Computed values

CuV(PO4)2 (space group P21/m, no. 11), at 600 K by r2SCAN meta-GGA => third- to second-order force ratio F3/F2 in percent at classical thermal displacements 19, 4ph percentage of the scattering rate of heat-carrying modes 16, coherence contribution to lattice thermal conductivity in percent 18
CaYON (space group P4/mmm, no. 123) by r2SCAN meta-GGA (remark: without LO-TO splitting) => highest Γ-point phonon frequency 437 cm^-1